parkerite-type Pd₃Bi₂Se₂, ε_biax = +2% in the (100) plane, all other strains zero
functional: PET-OMat-S (machine-learned potential)
elastic strain energy: 5.760 meV per atom
mean in-plane stress σ∥ (positive = tensile): 1.903 GPa

WSeTe, two-dimensional crystal, biaxially strained in plane by +4.8%
functional: MACE-MPA-0 (machine-learned potential)
elastic strain energy: 67.07 meV per atom
mean normal membrane stress (tension positive): 6.002 N/m

ordered In₀.₅Al₀.₅P in #115, (001) biaxial strain, ε = -0.5%
functional: DFT-PBE
elastic strain energy: 0.396 meV per atom
mean in-plane stress σ∥ (positive = tensile): -0.529 GPa

AgInBi₂ in #71, (001) biaxial strain, ε = -1%
functional: DFT-PBE
remark: doubtful
elastic strain energy: 0.908 meV per atom

Hf₂TiS₆ in #12, (001) biaxial strain, ε = +1%
functional: DFT (LDA)
elastic strain energy: 2.235 meV per atom
mean in-plane stress σ∥ (positive = tensile): 1.805 GPa

HfZrTi₂O₈ in #21, (100) biaxial strain, ε = -2%
functional: DFT-r2SCAN
elastic strain energy: 7.016 meV per atom
mean in-plane stress σ∥ (positive = tensile): -4.261 GPa

2H-Si₀.₅Ge₀.₅, -3.6% axial strain in the [0001] direction
functional: Tersoff (force field)
elastic strain energy: 14.60 meV per atom
uniaxial tensile stress (negative in compression): -6.100 GPa

zinc-blende GeC in F-43m, +3.6% uniaxial strain along [111], other dimensions held
functional: DFT-PBE
elastic strain energy: 19.27 meV per atom
uniaxial tensile stress (negative in compression): 13.54 GPa

In₆PAs₄Sb in #6, ε_biax = +2% in the (001) plane, all other strains zero
functional: PET-OMAD-S+D3(BJ) (machine-learned potential)
elastic strain energy: 8.980 meV per atom
mean in-plane stress σ∥ (positive = tensile): 2.469 GPa

zinc-blende CdTe, +1.6% axial strain in the [001] direction
functional: Stillinger-Weber (force field)
elastic strain energy: 0.885 meV per atom
uniaxial tensile stress (negative in compression): 0.519 GPa

Ni2H in R-3m, +0.5% uniaxial strain along [0001]
functional: PET-OMat-S (machine-learned potential)
elastic strain energy: 0.121 meV per atom
uniaxial tensile stress (negative in compression): 1.040 GPa

Pb₂HfTiO₆ in #225, (001) biaxial strain, ε = +1.5%
functional: SevenNet-l3i5 (machine-learned potential)
elastic strain energy: 5.732 meV per atom
mean in-plane stress σ∥ (positive = tensile): 4.441 GPa

WMoCuAl₅ in #123, (001) biaxial strain, ε = +0.8%
functional: DFT-PBE
elastic strain energy: 1.819 meV per atom

Cu₂In₂Se₃S in #5, -0.8% axial strain in the [010] direction
functional: WC
elastic strain energy: 0.150 meV per atom
uniaxial tensile stress (negative in compression): -0.263 GPa

ordered Sb₂Se₁.₅Te₁.₅, two-dimensional crystal, uniaxial strain εxx = +2.25%, x ∥ shortest lattice vector
functional: PET-OMat-S (machine-learned potential)
elastic strain energy: 2.505 meV per atom
uniaxial stress as force per unit width (positive for tension): 1.101 N/m

As₂Se₃, two-dimensional crystal, uniaxial strain εxx = +1.6%, x ∥ shortest lattice vector
functional: DFT-r2SCAN
remark: doubtful: it relaxed to a cell whose proportions differ from the given one's by over 8%
elastic strain energy: 0.228 meV per atom
uniaxial stress as force per unit width (positive for tension): 0.082 N/m

Ti2PdNiSi4 in Pm, +4.5% shear strain between [010] and [001]
functional: PET-OMat-S (machine-learned potential)
elastic strain energy: 9.910 meV per atom
shear stress σs: 4.789 GPa

alpha-AlH₃, (101̄0) biaxial strain, ε = -1.5%
functional: DFT-PBEsol
elastic strain energy: 1.635 meV per atom
mean in-plane stress σ∥ (positive = tensile): -1.907 GPa

CdCl2 in R-3m, +3% biaxial strain in the (0001) plane, other dimensions held
functional: PBE+D3(BJ)
elastic strain energy: 9.989 meV per atom
mean in-plane stress σ∥ (positive = tensile): 1.996 GPa

cubic ScN, +3% axial strain in the [001] direction
functional: AM05
elastic strain energy: 10.36 meV per atom
uniaxial tensile stress (negative in compression): 9.467 GPa

ordered Sn₀.₂₅Si₀.₇₅O₂ in #12, -2% axial strain in the [010] direction
functional: DFT-PBEsol
elastic strain energy: 5.858 meV per atom
uniaxial tensile stress (negative in compression): -10.53 GPa

K₂MnCoF₆ in #123, +1.6% axial strain in the [100] direction
functional: PET-OMat-S (machine-learned potential)
remark: not the ground state
elastic strain energy: 1.047 meV per atom
uniaxial tensile stress (negative in compression): 1.393 GPa

Ba₂PbSnO₆ in #123, +0.75% axial strain in the [100] direction
functional: DFT-PBEsol
elastic strain energy: 0.460 meV per atom
uniaxial tensile stress (negative in compression): 1.448 GPa

SrHfO₃ in #74, +1% axial strain in the [100] direction
functional: PET-MAD-S 1.6 (machine-learned potential)
elastic strain energy: 1.008 meV per atom
uniaxial tensile stress (negative in compression): 2.382 GPa

C in #166, +1% [112̄0] uniaxial strain, lateral dimensions fixed
functional: DFT (LDA)
elastic strain energy: 2.848 meV per atom
uniaxial tensile stress (negative in compression): 10.46 GPa

LiNbO₂S in #9, (001) biaxial strain, ε = +2.25%
functional: DFT-PBEsol
elastic strain energy: 5.467 meV per atom
mean in-plane stress σ∥ (positive = tensile): 3.023 GPa

YSc2GaN4 in I4/mmm, -3% biaxial strain in the (100) plane
functional: SevenNet-l3i5 (machine-learned potential)
elastic strain energy: 31.05 meV per atom
mean in-plane stress σ∥ (positive = tensile): -14.83 GPa

FeTeSe in #31, +0.75% axial strain in the [010] direction
functional: DFT-PBEsol
elastic strain energy: 0.530 meV per atom
uniaxial tensile stress (negative in compression): 1.308 GPa

Sr₂TiNbO₆ in #123, ε_biax = -2.4% in the (110) plane, all other strains zero
functional: MACE-MPA-0 (machine-learned potential)
elastic strain energy: 20.18 meV per atom
mean in-plane stress σ∥ (positive = tensile): -11.09 GPa

Ge5Si in P3m1, +2.25% biaxial strain in the (11-20) plane, other dimensions held
functional: GFN1-xTB (tight binding)
elastic strain energy: 11.57 meV per atom
mean in-plane stress σ∥ (positive = tensile): 3.187 GPa

Pb4SSeTe2 in Pmm2, +1.6% biaxial strain in the (010) plane, other dimensions held
functional: DFT-PBEsol
elastic strain energy: 6.128 meV per atom
mean in-plane stress σ∥ (positive = tensile): 1.911 GPa

InGaAl₂As₂Sb₂ in #6, ε_biax = +2.4% in the (001) plane, all other strains zero
functional: DFT-PBE
elastic strain energy: 11.21 meV per atom
mean in-plane stress σ∥ (positive = tensile): 2.536 GPa